Calculated properties

SCAN predicts that SnSi4C3Ge2 [P3m1] has a DOS within ~0.4 eV of E_F of 0.117 states/eV per atom. PET-OMat-S (machine-learned potential) gives Mg3ZnSe4 [#221] a Voigt–Reuss–Hill shear modulus of 38.95 GPa, an E_Hill of 95.53 GPa, a largest normal-mode wavenumber at the simulation cell's Brillouin-zone center of 212.8 1/cm, an isotropic Poisson ratio (VRH) of 0.226, a longitudinal sound speed in the polycrystalline material of 4.902 km/s and a shear sound speed (polycrystalline) of 2.916 km/s. HSE06 predicts that LiBaBi [#187] has a calculated smallest valence-to-conduction band gap at the same k-point of 0.877 eV. PET-OMat-S (machine-learned potential) gives In2Ga4As5Sb [P3m1] an elastic stiffness c44 of 25.55 GPa, an isotropic Poisson ratio (VRH) of 0.267 and a Vickers hardness predicted by an empirical model of 4.165 GPa.